Task: estimate the GGA-PBEsol result for BaPbBO3Br (P3, #143).
Answer: electron effective mass m* 1.37 m_e